Computed values

crystal, symmetry, system, method, remark, γ_surf [J/m²]
Y2ZnAl3, Fmmm, (102) surface, r2SCAN, -, 1.22
C40 TaSi2, P6422, (21-31) surface, r2SCAN, -, 2.28
ordered Rb3.5Li0.5Hf11Te24(001) surface, P1, -, r2SCAN+rVV10, -, 0.16
CdGeN2(110) surface, I-42d, -, r2SCAN+rVV10, -, 1.88
In13CmSe21(001) surface, P1, -, r2SCAN+rVV10, -, 0.13
Ba2Zr6N9(0001) surface, P-31m, -, PBEsol, -, 0.54
Sr12Ga4Al10O32Te(100) surface, I-4, -, r2SCAN, perhaps lowered by a distortion, 1.42
Zr4As3, I-43d, (110) surface, r2SCAN, -, 1.62
KSc3O5(410) surface, Pnma, -, r2SCAN+rVV10, -, 1.01
LiBa3SbO6(11-23) surface, R-3c, -, r2SCAN, may be polar, 0.94
Li2TlMgSbSe4, Cm, (10-2) surface, r2SCAN+rVV10, -, 0.40
InGaTe3(31-1) surface, Cc, -, r2SCAN+rVV10, -, 0.44